First-principles data

compound & symmetry & theory & remark & result \\
\hline
SrIn & Pm$\bar{3}$m, cubic & DFT (r2SCAN) & - & volume 33.4 Å³/atom \\
P-3m1 Sb2Te(0001) on Pbcn BiVO4(010) & - & r²SCAN+rVV10 with HSE06 band edges & this method failed a lab check: a barrier's change between two metals on one substrate & electron barrier 0.422 eV; hole barrier 3.13 eV \\
rhombohedral NaInSe$_{2}$(10$\bar{1}$4)/hexagonal MoSe$_{2}$(0001) interface & - & r²SCAN+rVV10 with HSE06 band edges & - & valence offset (film less substrate) -0.269 eV; conduction offset (film less substrate) 0.111 eV \\
Ir(001) coating on zircon-structured ZrSiO$_{4}$(100) & - & r²SCAN+rVV10 & this method failed a lab check: a work of adhesion's change between two substrates & work of separation 1.27 J/m²; work of adhesion (at most twice the metal's surface energy) 1.27 J/m²; contact angle 130 degrees \\
Fm-3m Ar(100) on Fm-3m LiCl(100) & - & r²SCAN+rVV10 & - & work of separation 0.108 J/m²; shortest distance across 3.73 Å; interface dipole -0.0475 eV \\
I4/m Ti5Se4(100) on Pm-3n Cr3Si(100) & - & r²SCAN+rVV10 & - & work of separation 2.00 J/m²; shortest distance across 2.34 Å; contact potential -0.742 eV \\
In2Se3-tet on PtTe2 & - & HSE06 with r²SCAN's spin-orbit shift & - & theoretical lower sheet's gap 0.646 eV; theoretical upper sheet's gap 1.50 eV \\
cubic ScAl$_{3}$(100)/tetragonal Ba$_{2}$ZrO$_{4}$(001) stack & - & r²SCAN+rVV10 with HSE06 band edges & this method failed a lab check: a barrier's change between two metals on one substrate & electron barrier 0.141 eV; hole barrier 4.47 eV \\
tetragonal CsAuCl$_{3}$(112) on top of rhombohedral Sb$_{2}$Te$_{2}$Se(0001) & - & r²SCAN+rVV10 & - & work of separation 0.201 J/m²; shortest distance across 3.26 Å; interface dipole 0.875 eV \\
Im-3m Mo(111) on P63/mmc MoSe2(0001) & - & r²SCAN+rVV10 & this method failed a lab check: work of separation & work of separation 1.28 J/m² \\
HfTaSe$_{4}$ & P3m1, trigonal & r²SCAN+rVV10 & - & bulk modulus 40 GPa \\
cubic NiSi$_{2}$(110) on top of cubic Ag$_{2}$O(110) & - & r²SCAN+rVV10 & this method failed a lab check: work of separation & work of separation 2.48 J/m² \\
F-43m CdSe(100) on P4/nmm SnO(001) & - & r²SCAN+rVV10 & - & work of separation 0.276 J/m²; shortest distance across 3.14 Å; interface dipole 0.806 eV \\
hexagonal Al$_{5}$C$_{3}$N(0001)/hexagonal ZnO(11$\bar{2}$0) interface, coincidence cell 3 & - & r²SCAN+rVV10 with HSE06 band edges & - & valence offset (film less substrate) 1.53 eV; conduction offset (film less substrate) 1.31 eV \\
cubic Cr$_{3}$Si(111) on top of hexagonal Nb$_{4}$AlC$_{3}$(0001) & - & r²SCAN+rVV10 & - & work of separation 5.05 J/m²; shortest distance across 2.62 Å; contact potential -0.423 eV \\
cubic CsF(100)/cubic BaSnO$_{3}$(100) interface & - & r²SCAN+rVV10 with HSE06 band edges & - & valence offset (film less substrate) -2.34 eV; conduction offset (film less substrate) 2.42 eV \\
cubic LaSe(100) on top of orthorhombic PdS$_{2}$(001) & - & r²SCAN+rVV10 & this method failed a lab check: work of separation & work of separation 1.31 J/m² \\
Amm2 BaTiO3(010) on F-43m ZnS(100) & - & r²SCAN+rVV10 & - & work of separation 1.26 J/m²; shortest distance across 1.91 Å; interface dipole -2.01 eV \\
cubic Cu(110) on top of tetragonal CdSnAs$_{2}$(110), coincidence cell 3 & - & r²SCAN+rVV10 & this method failed a lab check: work of separation & work of separation 1.85 J/m² \\
cubic AuZn(110) on top of cubic Pd(100), coincidence cell 4 & - & r²SCAN+rVV10 & - & work of separation 3.69 J/m²; shortest distance across 2.46 Å; contact potential -0.268 eV \\
rhombohedral KPrS$_{2}$(10$\bar{1}$4)/cubic SrS(100) interface & - & r²SCAN+rVV10 with HSE06 band edges & 4f levels left out & valence offset (film less substrate) 0.0408 eV; conduction offset (film less substrate) -0.300 eV \\
Cu2GaAlS4 & I-4 & DFT (r2SCAN) & - & theoretical least direct gap 1.71 eV \\
YSb on a CdTe(110) substrate & - & DFT (r2SCAN) & - & interface energy -0.480 J/m² \\
rhombohedral B$_{13}$C$_{2}$(01$\bar{1}$5) on top of tetragonal CrO$_{2}$(100) & - & r²SCAN+rVV10 & - & work of separation 4.28 J/m²; shortest distance across 1.43 Å; contact potential -0.960 eV \\
Pm-3m CsCl(110) on P-421m BaS3(100), fit 2 & - & r²SCAN+rVV10 & - & work of separation 0.319 J/m²; shortest distance across 3.11 Å; interface dipole -1.56 eV \\
CoAl(110) coating on rock salt-structured HfC(001) & - & r²SCAN+rVV10 & - & work of separation 2.69 J/m²; work of adhesion (at most twice the metal's surface energy) 2.69 J/m²; contact angle 89.7 degrees; spacing 2.15 Å \\
P63/mmc Ti2AlN(0001) on P63/mmc WS2(0001) & - & r²SCAN+rVV10 with HSE06 band edges & this method failed a lab check: a barrier's change between two metals on one substrate & electron barrier 0.717 eV; hole barrier 0.787 eV \\
Pm-3m VIr3(100) on I4/mmm Ca2ZnN2(001) & - & r²SCAN+rVV10 with HSE06 band edges & this method failed a lab check: a barrier's change between two metals on one substrate & electron barrier 0.323 eV; hole barrier 1.28 eV \\
Fm-3m Pt(111) on F-43m TiNiSn(110), fit 2 & - & r²SCAN+rVV10 & - & shortest distance across 2.45 Å; interface dipole 1.55 eV \\
P63/mmc Zr(10-11) on Cmcm TaB(010), fit 3 & - & r²SCAN+rVV10 & - & work of separation 5.19 J/m²; shortest distance across 2.74 Å; contact potential -0.524 eV \\
cubic Pd(100) on top of orthorhombic LaScO$_{3}$(100) & - & r²SCAN+rVV10 & - & shortest distance across 2.02 Å; interface dipole 1.18 eV \\
Ti$_{3}$Y/amorphous Al$_{2}$O$_{3}$ interface & - & DFT (r2SCAN) & a learned potential made the glass & work function of the parted electrode 2.95 eV; unrelaxed work of separation 4.07 J/m² \\